Simulation summary

[HSE06 on r2SCAN geometries] amorphous Ga-Zn oxide (Ga:Zn = 1:1), O atom (bonded to 2 Ga and 1 Zn; 2.75 Å from the defect) at interstitial H (charge +1; as a hydroxyl; nearest metals Zn at 2.2 Å, Ga at 2.3 Å, Zn at 2.4 Å, Zn at 2.6 Å and Ga at 2.6 Å) (remark: such values missed their lab check; a learned potential made the glass): ¹⁷O quadrupole coupling constant (C_Q) = 5.28 MHz